Rb2K2OCl2 (#139) was studied in HSE06 hybrid DFT, where its calculated bandgap energy equals 2.1 eV.
Within r2SCAN meta-GGA, La2YAl3 (#65) is found to have a calculated bandgap energy of 0.0 eV.
Ag2TeSe2S (#9) was studied in HSE06 hybrid DFT, where its calculated bandgap energy equals 1.0 eV.
KNa4GaO4 (#61) was studied in HSE06 hybrid DFT, where its calculated bandgap energy equals 4.1 eV.
Within HSE06 hybrid DFT, ScVIr2Sb2 (#31) is found to have a calculated bandgap energy of 0.9 eV.
Within r2SCAN meta-GGA, Ni2Cu5Ga (#55) is found to have a calculated bandgap energy of 0.0 eV.
Y7Co2Bi2 (#44) was studied in r2SCAN meta-GGA, where its calculated bandgap energy equals 0.0 eV.
Cs2SiTe4 (#12) was studied in HSE06 hybrid DFT, where its calculated bandgap energy equals 2.0 eV.
Within r2SCAN+rVV10, La5Si2Bi2 (Cmce) is found to have a calculated bandgap energy of 0.0 eV.
Within HSE06 hybrid DFT, La2CuTiS5 (#36) is found to have a calculated bandgap energy of 1.4 eV.
Within r2SCAN+rVV10, (C12H14N2)Cl2 (#2) is found to have a calculated bandgap energy of 2.5 eV.
Within r2SCAN meta-GGA, La3Ni2Zn2Si4 (#71) is found to have a calculated bandgap energy of 0.0 eV.
K3Ac2InS6 (#12) was studied in r2SCAN+rVV10, where its calculated bandgap energy equals 2.4 eV.
Within HSE06 hybrid DFT, C14H10CdN6S2 (#2) is found to have a calculated bandgap energy of 2.8 eV.
LaHPo (#187) was studied in HSE06 hybrid DFT, where its calculated bandgap energy equals 2.2 eV.
Within r2SCAN meta-GGA, Ba2PdPt4Sn3 (P-4m2) is found to have a calculated bandgap energy of 0.0 eV.